DFT results

Compound; Symmetry; Case; Functional; Remark; Result
Ge3 Si5; Fmm2, orthorhombic; -; PBEsol; -; formation energy 0.01 eV per atom
Ba1 La2 Nb2 O9; I4/mmm, tetragonal; under uniaxial strain of -0.5% in the [100] direction; PBEsol; doubtful; hole mass (harmonic mean over directions) 1.676 m_e
Al1 Au2 Ba1 Sn1; P4/nmm, tetragonal; -; PET-MAD-S 1.6 (machine-learned potential); -; volume 24.5 Å³ per atom
Ag1 Ga1 Ge1 Se4; I-4, tetragonal; -; LDA; -; formation energy -0.33 eV per atom
1T-Sc2CCl2; P-3m1; -; LDA; -; "elastic constant C33 48.73 GPa; elastic constant C44 8.76 GPa; Poisson's ratio (Hill average) 0.259"
mercury(II) tungstate; I4₁/a, tetragonal; -; TASK; -; calculated band gap 2.84 eV
Cd1 Pb4 Te5; I4/mmm, tetragonal; -; HSE06; -; volume 33.4 Å³ per atom
Bi1 Rb1 S1 Te1; R3m, rhombohedral; -; r2SCAN; -; formation energy -0.80 eV per atom
BaPtCdGa2; I-4m2; -; r2SCAN; doubtful; lattice constant c 10.90 Å
Hg1 Mg1 Te2; P6₃mc, hexagonal; -; PBEsol; -; formation energy -0.47 eV per atom
C16H8N2; P-1; at 1 GPa; PET-OMat-S+D3(BJ) (machine-learned potential); -; lowest optical phonon at the zone centre (negative if imaginary) 66.77 cm⁻¹
Pt4Cu3AgBi8; P-3m1; -; PBEsol; -; density of states within about 0.4 eV of the Fermi level 0.405 states/eV per atom
Ge1 Ni3 Ru3 Si5; P4mm, tetragonal; -; HSE06; -; calculated band gap 0.00 eV
Ca1 Mg2 S3; C2/c, monoclinic; -; PET-OMAD-S (machine-learned potential); -; bulk modulus 68 GPa
Ti2NbWC3; Cm; +2.4% biaxial strain in the (001) plane; r2SCAN; -; "energy relative to the unstrained cell 17.57 meV/atom; mean in-plane stress, positive in tension 9.945 GPa"
Cu2 Li1 Y2; P4/mbm, tetragonal; pressure: 4 GPa; PBEsol; -; volume 19.4 Å³ per atom
Br6 In1 Ti1; R-3, rhombohedral; -; r2SCAN; -; lowest optical phonon at the zone centre (negative if imaginary) 55.35 cm⁻¹
C₈H₆Te₂; P2₁/c, monoclinic; -; r2SCAN+D3(BJ)-ATM; doubtful; hole mass (harmonic mean over directions) 1.530 m_e
Ba3Mg2Cu2Bi4; P-3m1; -1% biaxial strain in the (0001) plane; vdW-DF2; -; "energy relative to the unstrained cell 1.765 meV/atom; mean in-plane stress, positive in tension -0.750 GPa"
Mg4S2SeTe; P-4m2; -; HSE06; -; electron effective mass 0.26 electron masses
ZrTi2WC4; C2/m; -; r2SCAN; -; formation energy -0.79 eV per atom
Ga1 Nb6 Ti1; Amm2, orthorhombic; -; r2SCAN; -; calculated band gap 0.00 eV
Ba2 Cd4 Ir1 Ni1; Amm2, orthorhombic; -; SevenNet-l3i5 (machine-learned potential); without LO-TO splitting; highest zone-center phonon 133 cm⁻¹
AgZnGaS3; Cm; -; HSE06; -; formation energy -0.71 eV per atom
Au1 Ni5; P4/mmm, tetragonal; -; revTPSS; doubtful: it includes the strain energy of another functional's geometry; formation energy 0.10 eV per atom
Ga4Se3S; P63mc; -2.4% uniaxial strain along [1-100]; rev-vdW-DF2; -; volume 23.8 Å³ per atom
Co7 Ni2 Pt1; P3m1, trigonal; -; MACE-MPA-0 (machine-learned potential); -; bulk modulus 201 GPa
Pb3O4; P42/mbc; +2% biaxial strain in the (100) plane, other dimensions held; PBEsol; -; "energy relative to the unstrained cell 3.830 meV/atom; mean in-plane stress, positive in tension 1.936 GPa"
Al1 Ga5 In2 P6 Sb2; Pm, monoclinic; -; PET-MAD-S 1.6 (machine-learned potential); -; formation energy -0.35 eV per atom
Cd2SeTe; R3m; on the lattice of Hg2SeTe; PET-OMat-S (machine-learned potential); -; "elastic constant C44 12.96 GPa; Poisson's ratio (Hill average) 0.314; longitudinal speed of sound in a polycrystal 3.191 km/s; transverse speed of sound in a polycrystal 1.663 km/s; elastic Debye temperature 171.2 K"
In3 Mn2 Y3; P-62m, hexagonal; -; HISS; doubtful; volume 25.4 Å³ per atom
C1 O1 Te1; R3m, rhombohedral; -; HSE06+D3; -; volume 30.2 Å³ per atom